First-principles data

r²SCAN gives CuTaO3 (R-3) (remark: elastically unstable) a C11 of 236 GPa, a C12 of 140 GPa, a C13 of 45.0 GPa, a C33 of 105 GPa, a C44 of -7.3 GPa and a C14 of 8.3 GPa. r²SCAN+rVV10 gives AlNb2Te4 (P21/c, no. 14) a Vzz(Al) of -3.76 ×10²¹ V/m², a ηQ(Al) of 0.67, a magnitude of e²qQ/h at the Al site of 13.3 MHz and a highest nuclear quadrupole resonance frequency of aluminum of 3.73 MHz. r²SCAN predicts that SrPd3Ge2 (Imma, no. 74) has a N_4d(EF) of Sr in states/(eV·Sr atom) of 0.45, a N_4d(EF) of Pd in states/(eV·Pd atom) of 0.22, a N_4s(EF) of Ge in states/(eV·Ge atom) of 0.066 and a N_4p(EF) of Ge in states/(eV·Ge atom) of 0.37. r²SCAN gives Ta2FeCo9 (P4/mmm, no. 123) a magnetization of 1.03 T and a degree of spin polarisation at the Fermi energy of -76 %. r²SCAN predicts that Rb2K3F5 (C2/m) has an energy offset between the first and second valence bands of 0.01 eV. HSE06 predicts that InPuSn2Cl8 (P-1, no. 2) has a theoretical Eg of 2.8 eV. r²SCAN shifted to the HSE06 gap predicts that CuMo2SbO8 (C2/c, no. 15) has a long-wavelength index of refraction of 2.87, an electronic part of the relative permittivity (εel) of 8.26, an optical constant n at 589 nm of 2.87, a double refraction at long wavelengths of 0.525, a 589 nm birefringence of 1.185 and a threshold energy for direct absorption of 1 per micrometer of 1.61 eV. r²SCAN+U predicts that Tl4PaNp3O12 (R-3, no. 148) has a magnetic moment per atom of 0.3 μB/atom. r²SCAN gives La2Pt4AgGa3 (P-4m2, no. 115) an atomic volume of 20 A^3/atom. r²SCAN predicts that Y3MgPd4 (P4/mmm, no. 123) has an atomic volume of 20 A^3/atom. r²SCAN predicts that MgNiPdSn (F-43m, no. 216) has a theoretical SOC-corrected band gap of 0.00 eV. r²SCAN gives Ba11Ir4O24 (I41/a) a band gap pressure coefficient of -4.4 meV/GPa, a theoretical volumetric deformation potential of the energy gap of 0.39 eV, a theoretical rate of change of the minimum vertical gap with the natural logarithm of volume of 0.48 eV, a relative change in magnetic moment per unit volumetric strain, (dM/M)/(dV/V) of 0.18 and an incompressibility K of 89.8 GPa. r²SCAN predicts that MgPd3Al6 (P21/m, no. 11) has an atomic volume of 17 A^3/atom. r²SCAN gives LaC2IO6 (C2/c, no. 15) an average Bader volume of La of 18.9 Å³, an average Bader volume of C of 2.9 Å³, an average Bader volume of I of 35.1 Å³ and an average Bader volume of O of 15.3 Å³. r²SCAN predicts that Ca2PdPtSn4 (Amm2, no. 38) has a number of electrons in occupied 4d states per Pd atom of 9.4, a centre of gravity of the occupied Pd 4d states with respect to the Fermi energy of -3.66 eV, a number of electrons in occupied 5d states per Pt atom of 9.1, a centre of gravity of the occupied Pt 5d states with respect to the Fermi energy of -3.77 eV, a number of electrons in occupied 5s states per Sn atom of 1.6 and a centre of gravity of the occupied Sn 5s states with respect to the Fermi energy of -7.55 eV. r²SCAN gives Ni2PtIn (I4/mmm, no. 139) an absorptive part of the interband relative permittivity at 0.5 eV of 67, an absorptive part of the interband relative permittivity at 0.75 eV of 70, an absorptive part of the interband relative permittivity at 1 eV of 42, an absorptive part of the interband relative permittivity at 1.25 eV of 35, an absorptive part of the interband relative permittivity at 1.5 eV of 31 and an absorptive part of the interband relative permittivity at 2 eV of 17. r²SCAN predicts that Nd2Ni2In (P4/mbm, no. 127) has a bare intraband plasma frequency ħω_p of 3.63 eV, an unscreened plasma energy (minimum over polarisation directions) of 3.31 eV, a lowest-energy plasmon of 12.88 eV, a plasmonic quality factor −ε1/ε2 at 633 nm of 0.14, a solar energy absorption of an opaque layer of 38 % and a daylight transmittance of a 10 nm film of 22 %. r²SCAN+rVV10 gives Sr5Bi3Br (P63/mcm, no. 193) an atomic volume of 35 A^3/atom. r²SCAN shifted to the HSE06 gap predicts that Li4BaB2N4 (P-1, no. 2) has a principal index of refraction at λ = 589 nm with vibration direction 43° from c of 1.96, a refractive index at 589 nm for light polarized at 47° to b of 2.08 and a refractive index at 589 nm for light polarized at 43° to b of 2.09. r²SCAN gives La2MgAl (P4/mmm, no. 123) an atomic volume of 30 A^3/atom. HSE06 gives InVTe2O8 (P21/c, no. 14) a theoretical minimum direct energy gap of 4.10 eV, a theoretical SOC-corrected band gap of 4.08 eV and a theoretical direct band gap with SOC of 4.09 eV. r²SCAN gives La2RhPt (P21/m, no. 11) a lightness in the CIE L*a*b* color space of 79, a color coordinate a* of -2, a b* value of 0.00 and a C* (CIELAB color) of 2. r²SCAN predicts that La3NiAl4 (Pmmn) has a Drude plasma energy ħΩ_p of 2.52 eV, an rms electron group velocity at EF of 2.99 ×10⁵ m/s, a λ × ρ0 of 25.5 ×10⁻¹⁶ Ω m², a lowest plasma frequency ωp of 2.26 eV, a maximum plasma frequency of 2.91 eV and a ρ0λ along the best axis of 20.9 ×10⁻¹⁶ Ω m². r²SCAN+rVV10 gives Cs2KSnBr6 (I4/m) a separation of the two highest valence bands in the VBM spin channel of 1.79 eV.